{"compound": "RuPtO4 (ruthenium platinum oxide)", "space_group": "P21/c", "system": "(010) surface, 9.0 Å thick film", "method": "r²SCAN", "surface energy [J/m2]": 1.8}
{"compound": "Ti2NiAl3 intermetallic", "space_group": "P63/mmc", "system": "(10-10) surface, 8.8 Å thick film", "method": "HSE12s", "remark": "doubtful: it includes the strain energy of another functional's geometry", "surface energy [J/m2]": 1.8}